Simulation summary

NaBSiS4 (space group I-4) by HSE → calculated min. direct gap 4.570 eV